Cu at the Σ3 (111)[1-10] symmetric tilt grain boundary in bcc W, substituting on the most open W site, one solute atom per 0.70 nm²
functional: r²SCAN
remark: this method missed its lab check
solute segregation energy, referenced to a substitutional site in bulk W (negative values favour segregation): -0.45 eV

Cl at the coincidence-site interface joining W(001) to TiN(001), most stable interstitial site, one solute atom per 0.80 nm², matched at 8:9 surface cells, rotated by 45°, TiN strained by -0.2% and -0.2%
functional: r²SCAN
remark: not checked against measurements; an idealized interface, with no sites tried inside the TiN
solute segregation energy, referenced to a substitutional site in bulk W (negative values favour segregation): -4.16 eV